| Formula | Space group | Functional | Result |
|---|---|---|---|
| C10H14CdN4O4 | P-1 | r2SCAN+rVV10 | bulk modulus B_0 14 GPa |
| Pt₃HfLa₂Ge₄ | P4̄m2, tetragonal | r2SCAN | interband imaginary permittivity ε″ at 0.5 eV 40; interband imaginary permittivity ε″ at 0.75 eV 25; interband imaginary permittivity ε″ at 1 eV 24; interband imaginary permittivity ε″ at 1.25 eV 22; interband imaginary permittivity ε″ at 1.5 eV 19; interband imaginary permittivity ε″ at 2 eV 18 |